Na$_2$AuBi (No. 63) | HSE06 | calculated energy band gap: 0.65 eV